DFT results

dissociation of adsorbed CH3NH2 into adsorbed CH3NH and H on Mo(321) by harmonic transition-state theory on optB88-vdW//rev-vdW-DF2 (remark: the same calculation in rev-vdW-DF2 missed its lab check on barriers) -> log10 of the forward rate constant in s⁻¹ (200 °C) 7.0, log10 of the forward rate constant in s⁻¹ (300 °C) 8.0, log10 of the forward rate constant in s⁻¹ (400 °C) 8.7, log10 of the backward rate constant in s⁻¹ (300 °C, per site at unit coverages) -3.8, log10 of the reaction probability per collision from the gas (300 °C) 0.0